Calculated properties

Task: estimate the rev-vdW-DF2+SOC result for Cu₃AsTe₄ (space group I-42m).
Answer: density of states within about 0.2 eV of the Fermi level 0.355 states/eV per atom

In experiments on unstrained Ag (Fm-3m), the plasma energy is 9.1 eV (300 K, infrared Drude fit), the plasma energy is 9.2 eV (Drude fit with constant interband permittivity) and the plasma energy is 9.2 eV (Drude plasma energy).
Task: estimate the DFT (LDA) result for Ag (space group Fm-3m) (+1.5% biaxial strain in the (111) plane).
Answer: density of states within about 0.2 eV of the Fermi level 0.273 states/eV per atom, mean Fermi velocity 13.94 10⁵ m/s, Drude plasma energy (mean over directions) 9.001 eV, Drude plasma energy (in the basal plane) 8.968 eV, Drude plasma energy (along c) 9.065 eV and resistivity times mean free path, ρλ (mean over directions) 8.613 10⁻¹⁶ Ω m²

Q: What does DFT (LDA) give for SbSeH (space group P-1)?
A: The density of states within about 0.2 eV of the Fermi level is 0.300 states/eV per atom.

Task: estimate the WC result for Ti₂Hf₃CN₄ (space group P-6m2).
Answer: density of states within about 0.2 eV of the Fermi level 0.740 states/eV per atom

Task: estimate the WC result for Ti₂Cd (space group I4/mmm) (at the lattice parameters of Ti₂Ir).
Answer: density of states within about 0.2 eV of the Fermi level 0.950 states/eV per atom and mean Fermi velocity 2.856 10⁵ m/s

Task: estimate the DFT (LDA) result for TiCoAl5 (space group P4/mmm).
Answer: density of states within about 0.2 eV of the Fermi level 0.390 states/eV per atom

Task: estimate the DFT-r2SCAN result for V₂MoCr (space group F-43m) (-1.5% equibiaxial strain in (001)).
Answer: density of states within about 0.2 eV of the Fermi level 0.859 states/eV per atom, mean Fermi velocity 4.996 10⁵ m/s, energy relative to the unstrained cell 7.335 meV/atom and mean in-plane stress, positive in tension -6.413 GPa

Q: What does rev-vdW-DF2 give for YAu₂Cd (space group Fm-3m)?
A: The density of states within about 0.2 eV of the Fermi level is 0.524 states/eV per atom and the mean Fermi velocity is 7.330 10⁵ m/s.

Task: estimate the DFT-r2SCAN result for AlPdAu₆ (space group I4/mmm).
Answer: density of states within about 0.2 eV of the Fermi level 0.282 states/eV per atom

Q: What does r²SCAN+SOC give for Ag9Cu (space group P4/mmm)?
A: The density of states within about 0.2 eV of the Fermi level is 0.248 states/eV per atom.

Task: estimate the HISS result for FeIr₂Al₃ (space group P4/mmm).
Answer: density of states within about 0.2 eV of the Fermi level 0.154 states/eV per atom and largest spin moment on one atom 0.070 μB

Q: What does DFT-HSE06 give for PtZn₂Ga (space group P6₃/mmc)?
A: The density of states within about 0.2 eV of the Fermi level is 0.188 states/eV per atom.

Q: What does WC give for AlB₄P₄Sb (space group Imm2)?
A: The density of states within about 0.2 eV of the Fermi level is 0.037 states/eV per atom.

Q: What does rSCAN give for BaNi2As2 (space group C2/m)?
A: The density of states within about 0.2 eV of the Fermi level is 0.614 states/eV per atom.

Task: estimate the MS0 result for Au₂ZnGa₂ (space group P-3m1).
Answer: density of states within about 0.2 eV of the Fermi level 0.209 states/eV per atom

Q: What does r²SCAN+rVV10 give for Ni3Ge (space group P63/mmc) (+1.2% uniaxial strain along [1-100])?
A: The density of states within about 0.2 eV of the Fermi level is 0.646 states/eV per atom, the energy relative to the unstrained cell is 1.202 meV/atom and the uniaxial stress, positive in tension is 2.919 GPa.